elementary step Si₂H₆* → SiH₃SiH₂* + H* on F-covered Mo(110) with 10.7 preadsorbed F atoms per nm², 1.12 nm² cell | rev-vdW-DF2 (remark: this method missed its lab check on clean surfaces' barriers; the layer rearranges into a higher form than its reference, and a lower one may exist; the layer has a lower arrangement that the search missed) | reverse barrier height, E_b,rev, from products at infinite separation on the surface 2.09 eV
formation of Cl* and H* from HCl* on Si-terminated tetragonal MoSi₂(112) precovered with 14.5 × 10¹⁴ O atoms/cm², 1.24 nm² cell | r²SCAN+rVV10//rev-vdW-DF2 (remark: the same calculation in rev-vdW-DF2 missed its lab check on clean surfaces' barriers; the surface itself rearranges; the layer rearranges into a higher form than its reference, and a lower one may exist; the layer has a lower arrangement that the search missed; may include a further rebuilding of the surface) | reverse barrier height, E_b,rev, from products at infinite separation on the surface 2.26 eV
splitting of surface-bound C₂H₂ into surface-bound CHC and H on the Al/Ni-terminated (110) face of NiAl already carrying 12.8 adsorbed aluminum atoms per square nanometer, 0.94 nm² cell | r²SCAN+rVV10//rev-vdW-DF2 (remark: the same calculation in rev-vdW-DF2 missed its lab check on clean surfaces' barriers; an adsorbed state may be short-lived; the barrier may be too high, as the path starts above the reactants' lowest state) | reverse barrier height, E_b,rev, from products at infinite separation on the surface 0.67 eV
reaction SiH4* + Cl* → SiH3* + HCl* on Si-terminated C54-TiSi2(111) precovered with 10.3 Cl per nm², 1.36 nm² cell | RPBE//rev-vdW-DF2 (remark: the surface itself rearranges; the layer rearranges into a lower form than its reference; an adsorbed state may be short-lived; the layer has a lower arrangement that the search missed; the layer rearranges into a higher form than its reference, and a lower one may exist; may include a further rebuilding of the surface; a lower path may have been missed; only an estimate, as no saddle converged) | reverse barrier height, E_b,rev, from products at infinite separation on the surface 1.73 eV
reaction Rh(CO)* → Rh* + CO* on Rh(111) precovered with 9.9 AlCl per nm², 1.01 nm² cell | r²SCAN+rVV10//rev-vdW-DF2 (remark: the same calculation in rev-vdW-DF2 missed its lab check on clean surfaces' barriers; the layer rearranges into a higher form than its reference, and a lower one may exist; an adsorbed state may be short-lived; the slab's lower magnetic state isn't used) | reverse barrier height, E_b,rev, from products at infinite separation on the surface 0.94 eV
reaction H2* → 2 H* on Ru(0001) precovered with 2.9 tmm per nm², 1.02 nm² cell, tmm: trimethylenemethane | RPBE//rev-vdW-DF2 | reverse barrier height, E_b,rev, from products at infinite separation on the surface 0.53 eV | apparent activation energy relative to the gas-phase reactant 0.15 eV | change in transition-state energy from the clean surface, with both energies relative to the gas 0.39 eV
the reaction cyclo[CCHCHCHCH]* → cyclo[CCCHCHCH]* + H* on Al/Sc-terminated Al3Sc(111) precovered with 13.8 Al per nm², 1.16 nm² cell | optB88-vdW//rev-vdW-DF2 (remark: the same calculation in rev-vdW-DF2 missed its lab check on clean surfaces' barriers; the surface itself rearranges; an adsorbed state may be short-lived) | reverse barrier height, E_b,rev, from products at infinite separation on the surface 0.84 eV
the reaction Co(CO)(NO)* → Co(NO)* + CO* on Co/Si-terminated CoSi(100) precovered with 15.4 Si per nm², 1.17 nm² cell | RPBE//rev-vdW-DF2 (remark: the surface itself rearranges) | reverse barrier height, E_b,rev, from products at infinite separation on the surface 0.75 eV
reaction CH3* → CH2* + H* on Al-terminated RuAl(100) precovered with 5.6 CH3 per nm², 1.07 nm² cell | r²SCAN+rVV10//rev-vdW-DF2 (remark: the same calculation in rev-vdW-DF2 missed its lab check on clean surfaces' barriers) | reverse barrier height, E_b,rev, from products at infinite separation on the surface 1.01 eV | change in transition-state energy from the clean surface, with both energies relative to the gas 0.06 eV
CoSi₂(111) surface reaction SiH₂Cl₂* → SiHCl₂* + H* (Si-terminated slab, 16.1 at./nm² of preadsorbed Si), 1.12 nm² cell | RPBE//rev-vdW-DF2 | reverse barrier height, E_b,rev, from products at infinite separation on the surface 1.41 eV | apparent activation energy relative to the gas-phase reactant 0.93 eV
reaction Ir(acac)3* → Ir(CH3C(O)CC(CH3)O)(acac)2* + H* on Ir(111) precovered with 15.5 Si per nm², 1.61 nm² cell, acac: acetylacetonate | RPBE//rev-vdW-DF2 (remark: an adsorbed state may be short-lived) | reverse barrier height, E_b,rev, from products at infinite separation on the surface 1.44 eV
reaction CuCl* → Cu* + Cl* on Al-terminated θ-CuAl2(001) precovered with 6.8 CH3 per nm², 1.46 nm² cell | r²SCAN+rVV10//rev-vdW-DF2 (remark: the same calculation in rev-vdW-DF2 missed its lab check on clean surfaces' barriers; the surface itself rearranges; the layer rearranges into a higher form than its reference, and a lower one may exist; an adsorbed atom has sunk below the surface; the saddle has no imaginary mode on a rigid slab) | reverse barrier height, E_b,rev, from products at infinite separation on the surface 1.04 eV